Simulation summary

A surface O atom (bonded to Si, and to Ga of the adsorbate; 0.5 Å below the adsorbate-free surface's top heavy atom) beside reacted GaMe3 (split into C2H6Ga (on O) and CH3 (on Si)) on amorphous SiO2 with 4.1 Si-CH3 per nm² (coverage 0.69 per nm²) was studied in PBEsol ΔSCF on r²SCAN+rVV10 geometries (remark: its lab check passed, but had no case like this; one small patch, and a learned potential made the glass; other products may be lower), where its core-level O 1s binding energy (from the vacuum level of the adsorbate-free surface, calibrated to one measured line) equals 536.04 eV and its core-level O 1s binding-energy shift (relative to the substrate's own line) equals -1.27 eV.
An O atom (bonded to C, and to Si of the surface) of intact adsorbed acetic acid on bare Si(100) in the p(2×2) buckled-dimer reconstruction (coverage 0.85 per nm²) was studied in r²SCAN ΔSCF on r²SCAN+rVV10 geometries, where its core-level O 1s binding energy (from the vacuum level of the adsorbate-free surface, calibrated to one measured line) equals 536.12 eV.
A surface O atom (bonded to H and 2 Al, and to Hf of the adsorbate; donating 2 H bonds to O; level with the adsorbate-free surface's top heavy atom; O-Al 1.86 to 2.09 Å, O-adsorbate Hf 2.25 Å) beside the adsorbed product of the step O-H* + HfI4 → O-HfI3* + HI on hydroxylated α-Al2O3(0001), with 15.3 bridging OH per nm² (coverage 0.73 per nm²) was studied in HSE06 ΔSCF on r²SCAN+rVV10 geometries (remark: its lab check passed, but had no case like this; the product may have lower forms), where its core-level O 1s binding energy (from the vacuum level of the adsorbate-free surface, calibrated to one measured line) equals 535.90 eV and its core-level O 1s binding-energy shift (relative to the substrate's own line) equals 1.74 eV.
Within PBEsol ΔSCF on r²SCAN+rVV10 geometries, a surface O atom (bonded to 2 H and Hf; donating an H bond to F; 0.2 Å above the adsorbate-free surface's top heavy atom) beside intact adsorbed hexafluorobutadiene on (1̄11)-oriented monoclinic HfO₂ after surface hydroxylation (2.3 × 10¹⁴ terminal and 2.3 × 10¹⁴ bridging OH groups/cm²) (coverage 0.76 per nm²) (remark: its lab check passed, but had no case like this; a bond of the surface opens) is found to have a core-level O 1s binding energy (from the vacuum level of the adsorbate-free surface, calibrated to one measured line) of 538.94 eV and a core-level O 1s binding-energy shift (relative to the substrate's own line) of 3.59 eV.
Within r²SCAN ΔSCF on r²SCAN+rVV10 geometries, an O atom (bonded to C and Ti; one of 3 alike) of gaseous trimethoxo(pentamethylcyclopentadienyl)titanium (Ti(C5Me5)(OMe)3) (isolated molecule) is found to have a core-level O 1s binding energy (from the vacuum level, calibrated to one measured line) of 536.20 eV, a core-level O 1s binding-energy shift (relative to O bonded to 2 H in gaseous H2O) of -3.70 eV, an initial-state part of the O 1s shift (relative to O bonded to 2 H in gaseous H2O) of -0.87 eV and a final-state (screening) part of the O 1s shift (relative to O bonded to 2 H in gaseous H2O) of -2.83 eV.
Within r²SCAN ΔSCF on r²SCAN+rVV10 geometries, a surface O atom (bonded to 3 Ti, and to Si of the adsorbate; 0.1 Å above the adsorbate-free surface's top heavy atom) beside the adsorbed product of the step O-H* + SiMe3(NMe2) → O-SiMe3* + HNMe2 on fully oxygen-covered TiN(111), with the O adatoms extending the N sublattice and a third of them carrying H (coverage 1.08 per nm²) (remark: its lab check passed, but had no case like this; an idealized termination; the product may have lower forms) is found to have a core-level O 1s binding energy (from the Fermi level, calibrated to one measured line) of 531.62 eV.
An O atom (bonded to C and Si; O-C 1.41 Å, O-Si 1.69 Å) of intact adsorbed Si(OEt)4 on clean amorphous InGaZnO₄ surface (coverage 0.86 per nm²) was studied in HSE06 ΔSCF on r²SCAN+rVV10 geometries (remark: its lab check passed, but had no case like this; one small patch, and a learned potential made the glass; at best metastable, as a reacted form is lower), where its core-level O 1s binding energy (from the vacuum level of the adsorbate-free surface, calibrated to one measured line) equals 537.10 eV and its core-level O 1s binding-energy shift (relative to the substrate's own line) equals 1.05 eV.
Within r²SCAN ΔSCF on r²SCAN+rVV10 geometries, a surface O atom (bonded to Ru, and to Si of the adsorbate; 0.8 Å above the adsorbate-free surface's top heavy atom) beside reacted SiH2I2 (split into HISi (on O and Ru), H (on Ru) and I (on Ru)) on Ru(0001), with a quarter layer of O in hcp hollows (2×2) (coverage 0.99 per nm²) (remark: its lab check passed, but had no case like this; other products may be lower) is found to have a core-level O 1s binding energy (from the Fermi level, calibrated to one measured line) of 529.22 eV.
Within r²SCAN ΔSCF on r²SCAN+rVV10 geometries, an O atom (in C6H5CoO; bonded to C, and to 2 Mo of the surface) of the adsorbed product of the step CoCp(CO)2 → Co(C5H5)(CO)* + CO* on bare Mo(110) (coverage 0.89 per nm²) (remark: its lab check passed, but had no case like this; the product may have lower forms) is found to have a core-level O 1s binding energy (from the Fermi level, calibrated to one measured line) of 531.16 eV.